Calculated properties

gaseous GeH3(OSiMe3), name: (trimethylsiloxy)germane by binary-encounter-Bethe (BEB) theory on Hartree-Fock orbitals with an ωB97M-V threshold (remark: this method missed its lab check) -> peak total electron-impact ionization cross section 17.1 Å²
gaseous Hf(MeCp)(NMe2)3, name: tris(dimethylamido)(methylcyclopentadienyl)hafnium by binary-encounter-Bethe (BEB) theory on G0W0 levels//ωB97X-D3(BJ) (remark: not checked against measurements) -> peak total electron-impact ionization cross section 47.3 Å², electron energy at the peak of the ionization cross section 71 eV
gaseous AsF5, name: arsenic pentafluoride by binary-encounter-Bethe (BEB) theory on G0W0 levels//ωB97X-D3(BJ) (remark: this method missed its lab check) -> peak total electron-impact ionization cross section 8.25 Å²
gaseous BF2I, name: difluoroiodoborane by binary-encounter-Bethe (BEB) theory on G0W0 levels//ωB97X-D3(BJ) (remark: this method missed its lab check) -> peak total electron-impact ionization cross section 8.48 Å²